{"formula": "CaBeAs2", "sg": "P21/m", "xc": "DFT (r2SCAN)", "volume per atom [Å^3/atom]": 19.2}
{"formula": "Sc2TcBe", "sg": "Fm-3m", "xc": "DFT (r2SCAN)", "mass density [g cm⁻³]": 4.96, "formation energy with respect to competing phases [meV per atom]": 112, "atomization energy per atom [eV per atom]": 4.66, "DOS at E_F [per eV per atom]": 0.79}
{"formula": "Ag2Cd", "sg": "Cmcm", "xc": "PBEsol with the coupling to phonons", "Sommerfeld coefficient [mJ/(mol K²)]": 2.27}
{"formula": "Sr2CoScPO3", "sg": "P4/nmm", "xc": "DFT (r2SCAN)", "remark": "the magnetic order is undecided", "maximum local moment m_max [μ_B]": 0.67, "volume magnetization μ_0M [T]": 0.06, "Fermi-level spin polarization magnitude [%]": 35, "energy gain of the FM state over the most stable alternative spin configuration [meV per magnetic atom]": 0.0}
{"formula": "Rb3TaO4", "sg": "P-1", "xc": "DFT (r2SCAN)", "ion-clamped dielectric constant": 2.62}
{"formula": "ThIn3", "sg": "I4/mmm", "xc": "DFT (r2SCAN)", "mass density [g cm⁻³]": 8.92, "atomization energy per atom [eV per atom]": 3.63, "DOS at E_F [per eV per atom]": 0.44, "experiment": "ThIn3 (L12, Pm-3m): density = 9.25 g/cm³ (298 K, X-ray powder diffraction)"}
{"formula": "BaPb(CO3)2", "sg": "Pmm2", "xc": "DD-r2SCANH with spin-orbit coupling", "computed E_gap [eV]": 5.63}
{"formula": "K2S (dipotassium monosulfide)", "sg": "Fm-3m", "xc": "hybrid DFT (HSE06)", "E_form [eV per atom]": -1.15, "experiment": "formation enthalpy = -380.7 kJ/mol (298 K)"}
{"formula": "RbCd3V3O11", "sg": "P21/c", "xc": "DFT (r2SCAN)", "magnetization M [μB per atom]": 0.00}
{"formula": "SiPCl", "sg": "P-3m1", "xc": "hybrid DFT (HSE06)", "computed smallest valence-to-conduction band separation at the same k-point [eV]": 3.38}
{"formula": "Ba2CdSe3", "sg": "Pnma", "xc": "DFT (r2SCAN)", "ε_∞ (r2SCAN)": 5.62}
{"formula": "LiNiSb", "sg": "R-3m", "xc": "DFT (r2SCAN)", "formation energy with respect to competing phases [meV per atom]": 24, "DOS at E_F [per eV per atom]": 0.41}
{"formula": "RbInO2", "sg": "R-3m", "xc": "r2SCAN+rVV10", "volume per atom [Å^3/atom]": 15.3}
{"formula": "CuGa2Ge2P5", "sg": "C2", "xc": "DFT (r2SCAN)", "mass density [g cm⁻³]": 4.27, "formation energy with respect to competing phases [meV per atom]": 16, "atomization energy per atom [eV per atom]": 3.72}
{"formula": "LiTh2N3", "sg": "P-3m1", "xc": "DFT (r2SCAN)", "volume per atom [Å^3/atom]": 16.0}
{"formula": "NaZnWN3", "sg": "Cmme", "xc": "hybrid DFT (HSE06)", "computed smallest valence-to-conduction band separation at the same k-point [eV]": 2.14}